Calculated properties

When a Pt-for-Zr substitution in monoclinic ZrO2 (P21/c) (charge +1, spin 1/2, about C1 symmetry, nucleus: Zr with 7 O at 2.04 to 2.34 Å, 2.34 Å from the atom with the most spin) is calculated with PBEsol on HSE06 geometries (remark: not checked against measurements), the ⁹¹Zr quadrupole coupling constant CQ is -38.4 MHz. We ran HSE on a defect pair of a C-for-O substitution and a Sc-for-Hf substitution in Hf1 O4 Zr1 (Pc) (polar orthorhombic phase, Hf and Zr in alternate (001) planes, charge +2, spin 1/2, on the O site with 1 Hf and 2 Zr at a mean 2.11 Å, about C1 symmetry, nucleus: Zr with 6 O at 2.02 to 2.35 Å and 1 C at 2.22 Å, 2.22 Å from the atom with the most spin) and found that its ⁹¹Zr quadrupole coupling constant CQ is 70.3 MHz, its asymmetry of the EFG tensor is 0.83, its Voronoi atomic spin population ρ is 0.100 electrons, its site-projected net spin of s character (PAW sphere) is 0.009 electrons, its net p-electron spin within the atom's projector augmented-wave sphere is 0.004 electrons and its d-projected spin magnetization within the atom's PAW sphere is 0.076 electrons.